Compound  Space group  Case  Theory  Work function φ [eV]
orthorhombic PtPdSi<sub>2</sub>  Pmc2<sub>1</sub>  (010) slab, 18.2 Å thick film  PBE  4.77